We ran HSE06, of the electrons alone, at long wavelengths on Ruddlesden–Popper Sr3Ti2O7 (I4/mmm) and found that its birefringence δ is 0.027 and its refr. index is 2.121.
We ran r2SCANh, of the electrons alone, at long wavelengths on 1:2 ordered perovskite Ba3MgNb2O9 and found that its birefringence δ is 0.030 and its refr. index is 2.072.
When Ba(ClO3)2 (Fdd2) is calculated with r2SCANh, of the electrons alone, at long wavelengths, the birefringence δ is 0.053 and the refr. index is 1.570.
We ran HSE06, on the structure from r2SCAN+U, of the electrons alone, at long wavelengths on CsCr(SO4)2 (C2/m) and found that its birefringence δ is 0.070 and its refr. index is 1.620.